MgVO2 (I41/amd) by HSE06 hybrid DFT -> theoretical electronic band gap 2.84 eV
Ag16In16PSe15S15At (P1) by HSEsol -> theoretical electronic band gap 0.92 eV
SbAsO4 (P21/m) by HSE06 hybrid DFT -> theoretical electronic band gap 4.79 eV
CdZn7As8O28 (P1) by GGA-PBEsol -> theoretical electronic band gap 2.00 eV
TiTaO4 (P21) by SCAN -> theoretical electronic band gap 0.06 eV
TeO2 (P212121) by HSE06 hybrid DFT -> theoretical electronic band gap 4.26 eV [observed: TeO2 (amorphous): optical gap 3.44 eV]
TlIn3Ge4O14 (R-3m) by HSE06 hybrid DFT -> theoretical electronic band gap 2.48 eV
Li3Cu(C6H4O3N)4·4H2O (P1) by r2SCAN+D4 -> theoretical electronic band gap 1.31 eV
YIrO3 (R-3) by HSE06 hybrid DFT -> theoretical electronic band gap 3.38 eV
Li8Ba3Ca3Si4N12 (C2/m) by DD-r2SCANH with spin-orbit coupling -> theoretical electronic band gap 2.18 eV
Rb3TlBi4Se8 (R-3m) by HSE06 hybrid DFT -> theoretical electronic band gap 1.38 eV
HgBeTe2 (I-42d) by HSE06 hybrid DFT -> theoretical electronic band gap 1.91 eV